{"formula": "Hf₅C₄N", "sg": "R3̄m, #166", "case": "(0001) in-plane biaxial strain of +2.4%", "xc": "r2SCAN meta-GGA", "length of lattice vector a [Å]": 3.342, "length of lattice vector c [Å]": 39.44, "crystal density [g/cm3]": 12.46, "nearest-neighbor distance averaged over all atoms [Å]": 2.304, "minimum first-shell coordination distance d_min of N [Å]": 2.358, "d_max from N to its first coordination shell [Å]": 2.358}
{"formula": "WMoO₅", "sg": "I4mm, #107", "xc": "DFT (PBEsol)", "ΔHf [eV per atom]": -1.92}
{"formula": "Sn3SiC2", "sg": "P3m1", "case": "-1.2% biaxial strain in the (0001) plane", "xc": "r²SCAN+rVV10", "ε⊥ (normal to the (0001) plane) [%]": -0.044}
{"formula": "SnPbPSb", "sg": "R3m, #160", "xc": "PBE+D3(BJ)", "reciprocal of the direction-averaged inverse hole effective mass [m₀]": 0.263}